Cu₂SeTe (space group No. 187), +1.6% axial strain in the [0001] direction by LDA -> electronic DOS in a window of about ±0.2 eV centered on the Fermi energy 0.544 states/eV per atom, average Fermi velocity 6.788 10⁵ m/s
ZrWSi₂ (space group No. 47) by r²SCAN -> electronic DOS in a window of about ±0.2 eV centered on the Fermi energy 0.515 states/eV per atom, average Fermi velocity 5.871 10⁵ m/s
SiGe (space group No. 119) by revPBE -> electronic DOS in a window of about ±0.2 eV centered on the Fermi energy 0.359 states/eV per atom, average Fermi velocity 13.26 10⁵ m/s
rhodium (Rh) (space group No. 225) by r²SCAN -> electronic DOS in a window of about ±0.2 eV centered on the Fermi energy 1.293 states/eV per atom, average Fermi velocity 6.188 10⁵ m/s, polycrystalline shear modulus in the Voigt-Reuss-Hill approximation 157.2 GPa, VRH-averaged elastic modulus E 396.0 GPa, elastic tensor component C11 434.4 GPa, elastic tensor component C12 194.8 GPa [measured: shear modulus = 153 GPa, Young's modulus = 386.4 GPa (298 K), C11 = 413 GPa (single crystal), C12 = 194 GPa (fcc, 300 K)]
CrWN2 (space group Pmm2), -1% uniaxial strain along [010] by PBEsol -> electronic DOS in a window of about ±0.2 eV centered on the Fermi energy 0.605 states/eV per atom, average Fermi velocity 3.441 10⁵ m/s, energy relative to the unstrained structure 1.895 meV per atom, uniaxial stress (+ tensile, − compressive) -6.644 GPa
PtPdSi (space group No. 216), under biaxial strain of +3% in the (001) plane, other dimensions fixed by LDA -> electronic DOS in a window of about ±0.2 eV centered on the Fermi energy 0.439 states/eV per atom, average Fermi velocity 6.871 10⁵ m/s
HfTiW₂Mo₂ (space group No. 44), under biaxial strain of +2% in the (001) plane, other dimensions fixed by AM05 -> electronic DOS in a window of about ±0.2 eV centered on the Fermi energy 0.501 states/eV per atom
AgCd (space group Pm-3m) by PBE+D3 -> electronic DOS in a window of about ±0.2 eV centered on the Fermi energy 0.258 states/eV per atom, average Fermi velocity 14.44 10⁵ m/s, elastic tensor component C11 65.98 GPa, elastic tensor component C12 71.47 GPa, elastic tensor component C44 41.42 GPa
AgSb₂AlSe₅ (space group No. 156) by TPSS -> electronic DOS in a window of about ±0.2 eV centered on the Fermi energy 0.176 states/eV per atom
SiIn (space group Fm-3m) by PBE+D3(BJ) -> electronic DOS in a window of about ±0.2 eV centered on the Fermi energy 0.476 states/eV per atom, average Fermi velocity 12.40 10⁵ m/s
Al₂Cu (space group No. 164), ε_biax = -2% in the (0001) plane by PBE -> electronic DOS in a window of about ±0.2 eV centered on the Fermi energy 0.217 states/eV per atom, average Fermi velocity 10.89 10⁵ m/s
Ba₂CeWS₆ (space group No. 123) by PBE (remark: doubtful) -> electronic DOS in a window of about ±0.2 eV centered on the Fermi energy 0.472 states/eV per atom
MoGeSi (space group I4mm), -2% biaxial strain in the (001) plane by LDA (VWN) -> electronic DOS in a window of about ±0.2 eV centered on the Fermi energy 0.163 states/eV per atom, average Fermi velocity 4.553 10⁵ m/s
TiNbAlC (space group P-6m2) by PBE -> electronic DOS in a window of about ±0.2 eV centered on the Fermi energy 0.338 states/eV per atom
NbWIr6 (space group P-6m2), +1% uniaxial strain along [0001] by revPBE -> electronic DOS in a window of about ±0.2 eV centered on the Fermi energy 0.461 states/eV per atom
MnCrS2Br2, sheet, on the lattice of CoCrS2Br2 by PBEsol -> electronic DOS in a window of about ±0.2 eV centered on the Fermi energy 0.574 states/eV per atom, spin polarisation of the electronic states near the Fermi level -32.02 %, largest atomic spin magnetic moment 2.760 μB